formula & space group & functional & enthalpy of formation [eV per atom] \\
\hline
HfPdCuGa & F-43m & r2SCAN meta-GGA & -0.52 \\